Computed values

* tetragonal AgAlGeS₄ in I4̄, tetragonal: HSE06 lowest Γ-point phonon frequency excluding acoustic modes (imaginary reported as negative) 61.20 cm-1